Calculated properties

Ag2Li2P2Sr (space group R-3m, No. 166) | PBEsol+D3(BJ) (remark: doubtful: it includes the strain energy of another functional's geometry) | formation energy -0.62 eV atom⁻¹
AlIn3N3P (space group P3m1, No. 156) | r2SCAN | formation energy -0.29 eV atom⁻¹
MgZn4Se5 (space group R-3m) | LDA | formation energy -0.59 eV atom⁻¹
RbYS2 (space group P-3m1) | HSE06 | formation energy -2.01 eV atom⁻¹
ordered Mg0.5Zn0.5Y2O4 (space group F-43m, No. 216) | MACE-MPA-0 (machine-learned potential) | formation energy -3.12 eV atom⁻¹
ordered WRuGe0.5Si3.5 (space group P4mm, No. 99) | MACE-MPA-0 (machine-learned potential) | formation energy -0.21 eV atom⁻¹
AuBi3Cu2Sr6 (space group Immm, No. 71) | r2SCAN+SOC (remark: doubtful: it includes the strain energy of another functional's geometry) | formation energy -0.67 eV atom⁻¹
Be2Ge2P3Sb (space group C2) | PBEsol+SOC | formation energy -0.16 eV atom⁻¹
Pd2Ti3 (space group I4/mmm, No. 139) | PBEsol+SOC (remark: doubtful: it includes the strain energy of another functional's geometry) | formation energy -0.40 eV atom⁻¹
BeCdO4Zn2 (space group I-42m, No. 121) | WC (remark: doubtful: it includes the strain energy of another functional's geometry) | formation energy -1.64 eV atom⁻¹
Hg3S2Se (space group C2/c) | PET-OMat-S (machine-learned potential) | formation energy -0.12 eV atom⁻¹
ordered K0.2Na0.8I (space group R-3m, No. 166) | AM05 | formation energy -1.35 eV atom⁻¹
Cu2Se3Zr (space group C2/m, No. 12) | PET-OMat-S (machine-learned potential) | formation energy -0.76 eV atom⁻¹
gamma-NOTa | PBEsol | formation energy -2.00 eV atom⁻¹
Cs3AgO2 (space group Ibam) | rev-vdW-DF2 (remark: doubtful: it includes the strain energy of another functional's geometry) | formation energy -1.00 eV atom⁻¹
ScPdP (space group F-43m) | r2SCAN | formation energy -1.13 eV atom⁻¹
CoF6Mn (space group R-3, No. 148) | HSE06 (remark: not the ground state) | formation energy -2.50 eV atom⁻¹
MoIrGeSi (space group P4mm) | HSE06 | formation energy -0.17 eV atom⁻¹
Ge2Sb2Se5 (space group R3m) | r2SCAN+rVV10 | formation energy -0.21 eV atom⁻¹
ordered Al0.5In0.5Te (space group I222, No. 23) | HSE06 | formation energy -0.30 eV atom⁻¹
SnPb2Se3 (space group P-3m1) | PBEsol | formation energy -0.51 eV atom⁻¹
GeIn (space group Fd-3m, No. 227) | PET-OMAD-S (machine-learned potential) | formation energy 0.19 eV atom⁻¹
Ag2HgS2Se2Si (space group Fmm2, No. 42) | LDA (remark: doubtful: it includes the strain energy of another functional's geometry) | formation energy -0.27 eV atom⁻¹
H2KP (space group Imm2, No. 44) | HSE06 | formation energy -0.31 eV atom⁻¹
tetragonal IrTi | HSE06 | formation energy -1.01 eV atom⁻¹
Co3CuW2 (space group R-3m, No. 166) | HSE06 (remark: doubtful: the cells may be in different spin or electronic states, so their differences needn't come from the stated change) | formation energy 0.15 eV atom⁻¹
A15 Nb3Pt | PET-OMAD-S (machine-learned potential) | formation energy -0.43 eV atom⁻¹
Al4N3P (space group P-43m) | AM05 | formation energy -0.96 eV atom⁻¹
ordered As2Se0.5S0.5 (space group P-1, No. 2) | r2SCAN+rVV10 | formation energy -0.05 eV atom⁻¹
Ga5As3Sb2 (space group R3m) | LDA (remark: doubtful: it includes the strain energy of another functional's geometry) | formation energy -0.22 eV atom⁻¹
Ga2Ge2O7 (space group Fd-3m) | rev-vdW-DF2 (remark: doubtful: it includes the strain energy of another functional's geometry) | formation energy -1.67 eV atom⁻¹
ZrMoS3Te (space group P3m1) | MS2 (remark: doubtful: it includes the strain energy of another functional's geometry) | formation energy -0.89 eV atom⁻¹